Crystal & Case & Functional & Remark & Result \\
\hline
clean 2×1 two-atomic-layer Ge film on Si(001) & neutral N atom on Si's site, 2.36 nm² surface cell & r²SCAN+rVV10 & - & mean N–host bond distance at a ninth-layer site 1.84 Å \\
clean InAs (110) facet & reaction N (adatom) + As (top layer) → N (top layer) + As (adatom) (incorporation of an adatom), 1.57 nm² surface cell & r²SCAN+rVV10 & includes a rearrangement of the surface & avg. N-host bond distance (top-layer site) 2.09 Å \\